Task: estimate the r²SCAN result for Ag2In (C2/c).
Answer: elastic constant (C46) 0.0 GPa

Q: What does r2SCAN+rVV10 give for Ba3Au2Bi2 (C2/m)?
A: The states at the Fermi level per eV per atom of its element (Ba 5d) is 0.43, the states at the Fermi level per eV per atom of its element (Au 5d) is 0.050, the states at the Fermi level per eV per atom of its element (Bi 6s) is 0.036 and the states at the Fermi level per eV per atom of its element (Bi 6p) is 0.67.

Task: estimate the r²SCAN result for KLiPaS3 (Cmcm).
Answer: band centre from the valence band top (filled shells, S 3p) -3.41 eV

Q: What does r2SCAN+U give for YCu3V4O12 (C2/m)?
A: The field gradient Vzz (Y) is 1.08 ×10²¹ V/m² and the field gradient's asymmetry (Y) is 0.35.